Simulation summary

- amorphous 5:1:6 indium-gallium-zinc oxide, O atom (bonded to 2 In and 2 Zn; 3.56 Å from the defect) at interstitial H (charge +1; as a hydroxyl; nearest metals Ga at 2.4 Å, In at 2.6 Å, Zn at 2.9 Å, In at 3.1 Å and In at 3.2 Å): HSE06 on r2SCAN geometries (remark: such values missed their lab check; a learned potential made the glass) ¹⁷O QCC (C_Q) -2.97 MHz